Calculations on the (001) surface of Ba3SiO (space group Pnma) (14.8 Å film) with SG4 (remark: doubtful: it includes the strain energy of another functional's geometry) yield a surface energy σ of 0.5 J/m^2.

Calculations on a (001) slab of Hf2TaNbGe2 (space group Immm, orthorhombic) (22.0 Å thick layer) with PBEsol yield a surface energy σ of 2.0 J/m^2.

Calculations on a (10-10) slab of Ta2RuFe3 (space group P6_3/mmc, hexagonal) (4.1 Å thick layer) with HSE06 (remark: doubtful: it includes the strain energy of another functional's geometry) yield a surface energy σ of 2.4 J/m^2.

With PBEsol, we obtain for a (110) slab of Ti4Ru5Sn (space group P4/mmm, tetragonal) (4.3 Å thick layer) a surface energy σ of 2.3 J/m^2.

With r²SCAN, we obtain for the (010) surface of CuGeNO (space group Pmc21) (20.2 Å film) a surface energy σ of 1.5 J/m^2.

With HSE06, we obtain for a (010) slab of NaO2Br (space group P2_1/c, monoclinic) (5.7 Å thick layer) a surface energy σ of 0.1 J/m^2.

Calculations on the (110) surface of Zr4ZnIn (space group C2/m) (14.5 Å film) with BEEF-vdW (remark: doubtful: it includes the strain energy of another functional's geometry) yield a surface energy σ of 1.5 J/m^2.

Calculations on a (110) slab of post-perovskite CaIrO3 (6.0 Å thick layer) with MACE-MPA-0 (machine-learned potential) yield a surface energy σ of 1.4 J/m^2.

With MACE-MPA-0 (machine-learned potential), we obtain for a (001) slab of Mg6Ga5Al (space group Immm, orthorhombic) (6.4 Å thick layer) a surface energy σ of 0.6 J/m^2.

Calculations on a (110) slab of Ti2RuNiSb2 (space group I-42d, tetragonal) (10.6 Å thick layer) with PBEsol yield a surface energy σ of 1.8 J/m^2.

With PBEsol, we obtain for the (110) surface of FeNi5 (space group P4/mmm) (6.9 Å film) a surface energy σ of 2.7 J/m^2.

With r2SCAN+rVV10, we obtain for a (110) slab of CaIr2Sn2 (space group P4/nmm, tetragonal) (4.4 Å thick layer) (remark: doubtful: it includes the strain energy of another functional's geometry) a surface energy σ of 1.1 J/m^2.

Calculations on a (100) slab of Cd6S5Te (space group C2, monoclinic) (12.6 Å thick layer) with r²SCAN yield a surface energy σ of 0.4 J/m^2.

Calculations on the (11-20) surface of La2Pt3NiIn2 (space group P3m1) (11.4 Å film) with optB88-vdW (remark: doubtful: it includes the strain energy of another functional's geometry) yield a surface energy σ of 1.2 J/m^2.

Calculations on the (10-10) surface of NaLiNb2Se4 (space group P-3m1) (15.1 Å film) with PBEsol yield a surface energy σ of 1.2 J/m^2.

With PBEsol, we obtain for the (010) surface of CrRh5 (space group Cmmm) (5.6 Å film) a surface energy σ of 2.6 J/m^2.